Al3PAs2 [P63mc], -3% uniaxial strain along [1-100], other dimensions held by GGA-PBEsol -> energy relative to the unstrained cell 8.796 meV/atom, uniaxial stress, positive in tension -4.236 GPa
CaZnOS [P63mc], +0.75% uniaxial strain along [11-20] by GGA-PBEsol -> energy relative to the unstrained cell 0.297 meV/atom, uniaxial stress, positive in tension 0.750 GPa
Zn5S2SeTe2 [R3m], +1.5% uniaxial strain along [1-100] by MACE-MPA-0+D3(BJ) (machine-learned potential) -> energy relative to the unstrained cell 0.959 meV/atom, uniaxial stress, positive in tension 0.876 GPa
Ga4As2BiP [I-4], -0.8% biaxial strain in the (110) plane by PET-OMat-S (machine-learned potential) -> energy relative to the unstrained cell 1.155 meV/atom, mean in-plane stress, positive in tension -0.955 GPa
In3P2As [P-3m1], -0.5% uniaxial strain along [0001] by GFN1-xTB (tight binding) -> energy relative to the unstrained cell 0.019 meV/atom, uniaxial stress, positive in tension -0.283 GPa
NiAuPb2 [P-3m1], -2.4% biaxial strain in the (10-10) plane by r²SCAN (remark: doubtful) -> energy relative to the unstrained cell 9.769 meV/atom
HfPt2Se5Te [P3m1], -2.4% biaxial strain in the (0001) plane, other dimensions held by r²SCAN+D3(BJ) -> energy relative to the unstrained cell 16.12 meV/atom, mean in-plane stress, positive in tension -4.751 GPa
CuAgHgSnS4 [I-4], +2.25% biaxial strain in the (001) plane by BEEF-vdW -> energy relative to the unstrained cell 3.371 meV/atom, mean in-plane stress, positive in tension 0.996 GPa
β-InSe [P63/mmc], +2% uniaxial strain along [1-100], other dimensions held by r²SCAN+D3(BJ) -> energy relative to the unstrained cell 2.501 meV/atom, uniaxial stress, positive in tension 1.340 GPa
Sr2SSe [P4/mmm], -2.25% biaxial strain in the (110) plane, other dimensions held by optB86b-vdW -> energy relative to the unstrained cell 13.34 meV/atom, mean in-plane stress, positive in tension -3.422 GPa
Ga4P2AsSb [P3m1], -2% uniaxial strain along [1-100] by SG4 -> energy relative to the unstrained cell 2.602 meV/atom, uniaxial stress, positive in tension -2.006 GPa
hexagonal-diamond Ge [P63/mmc], +2% uniaxial strain along [1-100] by MACE-MPA-0 (machine-learned potential) -> energy relative to the unstrained cell 3.435 meV/atom, uniaxial stress, positive in tension 2.317 GPa
L10 AuCu, -2.4% uniaxial strain along [001] by EAM (force field) -> energy relative to the unstrained cell 0.533 meV/atom, uniaxial stress, positive in tension -0.442 GPa
In3GaAl2N6 [P3m1], -1.2% biaxial strain in the (0001) plane by GGA-PBEsol -> energy relative to the unstrained cell 3.707 meV/atom, mean in-plane stress, positive in tension -3.854 GPa
Al2PAs [P3m1], +3% uniaxial strain along [0001] by SevenNet-0+D3(BJ) (machine-learned potential) -> energy relative to the unstrained cell 6.853 meV/atom, uniaxial stress, positive in tension 3.515 GPa
Ca2AuO2Br [R-3m], -3% biaxial strain in the (0001) plane by AM05 -> energy relative to the unstrained cell 14.46 meV/atom, mean in-plane stress, positive in tension -3.927 GPa
layered LiCoO2 [R-3m], +1.2% uniaxial strain along [1-100] by r²SCAN -> energy relative to the unstrained cell 1.265 meV/atom, uniaxial stress, positive in tension 4.257 GPa
BiSbIn2O6 [Pmn21], -1% uniaxial strain along [001] by GGA-PBEsol -> energy relative to the unstrained cell 0.564 meV/atom, uniaxial stress, positive in tension -1.332 GPa
SnSi7 [Amm2], +2.25% uniaxial strain along [001] by r²SCAN -> energy relative to the unstrained cell 4.057 meV/atom, uniaxial stress, positive in tension 2.707 GPa
MgZnO2 [P3m1], +2% biaxial strain in the (0001) plane by r²SCAN -> energy relative to the unstrained cell 5.613 meV/atom, mean in-plane stress, positive in tension 3.656 GPa
α-cristobalite GeO2 [P41212], +3% biaxial strain in the (110) plane, other dimensions held by r²SCAN -> energy relative to the unstrained cell 3.998 meV/atom, mean in-plane stress, positive in tension 1.382 GPa
Cd3ZnTe4 [Amm2], +1.5% uniaxial strain along [100] by PET-OMat-S+D3(BJ) (machine-learned potential) -> energy relative to the unstrained cell 0.844 meV/atom, uniaxial stress, positive in tension 0.547 GPa
Cu2HgSnS4 [I-42m], +1.5% biaxial strain in the (001) plane, other dimensions held by MACE-MPA-0 (machine-learned potential) -> energy relative to the unstrained cell 3.848 meV/atom, mean in-plane stress, positive in tension 1.809 GPa
Al2PSb [Pmc21], -1.2% uniaxial strain along [001] by r²SCAN -> energy relative to the unstrained cell 1.537 meV/atom, uniaxial stress, positive in tension -1.665 GPa
BeZnS2 [P-4m2], +1.5% uniaxial strain along [001] by r²SCAN -> energy relative to the unstrained cell 0.871 meV/atom, uniaxial stress, positive in tension 1.282 GPa
Na2HgSe2 [I4/mmm], +1.6% biaxial strain in the (001) plane by r²SCAN -> energy relative to the unstrained cell 2.316 meV/atom, mean in-plane stress, positive in tension 0.754 GPa
LaBiAl2O6 [Imm2], +3% uniaxial strain along [100], other dimensions held by SevenNet-0 (machine-learned potential) -> energy relative to the unstrained cell 8.405 meV/atom, uniaxial stress, positive in tension 7.804 GPa
Cu, -1% uniaxial strain along [001] by MEAM (force field) -> energy relative to the unstrained cell 0.265 meV/atom, uniaxial stress, positive in tension -0.709 GPa
K2YO6I [Fm-3m], +3% biaxial strain in the (001) plane, other dimensions held by r²SCAN+rVV10 -> energy relative to the unstrained cell 22.03 meV/atom, mean in-plane stress, positive in tension 8.416 GPa
Cu2ZnSiS4 [Pmn21], +1.5% uniaxial strain along [001] by PET-MAD-S 1.6 (machine-learned potential) -> energy relative to the unstrained cell 1.782 meV/atom, uniaxial stress, positive in tension 2.106 GPa
Hg4ZnSe2Te3 [R3m], -3% biaxial strain in the (11-20) plane, other dimensions held by Stillinger-Weber (force field) -> energy relative to the unstrained cell 19.02 meV/atom, mean in-plane stress, positive in tension -3.534 GPa
YTaAs [I4/mmm], +2.25% biaxial strain in the (001) plane, other dimensions held by HSEsol -> energy relative to the unstrained cell 19.97 meV/atom, mean in-plane stress, positive in tension 6.731 GPa